Calculated properties

Formula & Space group & Functional & Result \\
\hline
CeMoO$_{4}$Cl & P2$_{1}$/c & r²SCAN+U & abs(C$_{Q}$) for Cl 6.65 MHz; highest NQR transition frequency for Cl 3.61 MHz \\
PdAg$_{7}$ & Fm$\bar{3}$m & r2SCAN meta-GGA & closest Ag–Ag contact distance 2.88 Å; minimum Pd–Ag interatomic distance 2.88 Å \\
ScAl2B6 & P6/mmm & r2SCAN meta-GGA & bulk elastic modulus 196 GPa \\
KRaBP$_{2}$O$_{8}$ & Cc & r2SCAN meta-GGA & formation energy relative to the convex hull 0.0 meV atom⁻¹; E$_{coh}$ per atom 5.65 eV atom⁻¹; mass density 4.04 g cm⁻³; energy of formation including the spin-orbit interaction -2.727 eV atom⁻¹ \\
Sc2Pt3Si5 & Cmc21 & r2SCAN meta-GGA & free-carrier plasma energy without interband screening 1.66 eV; minimum unscreened ħω_p over polarizations 1.10 eV; lowest plasmon excitation energy 19.73 eV; solar energy absorption of an opaque layer 49 %; VLT (10 nm film) 20 %; hyperbolic window width 0.00 eV \\
La$_{2}$Pt$_{3}$AuGe$_{4}$ & P$\bar{4}$m2 & r2SCAN meta-GGA & L* value 74; CIELAB red-green coordinate a* 4; b* 2; C*$_{ab}$ 4 \\
CmOI & P4/nmm & r²SCAN+rVV10 & ab-plane effective electron mass 1.1 m0 \\
Sr$_{3}$Co$_{2}$NbO$_{9}$ & C2 & r²SCAN+U & shear modulus μ 73.0 GPa; Young's modulus of elasticity 187 GPa; negative ratio of transverse to axial strain 0.28; mass density 5.65 g cm⁻³; modulus of hydrostatic compression 141 GPa; universal anisotropy factor A$_{U}$ 0.49 \\